Q: What does r2SCAN+U+rVV10 give for monoclinic Cu2VO7P in Cc, monoclinic (elements: P and V)?
A: The energy of the cheapest swap of P and V is -0.13 eV.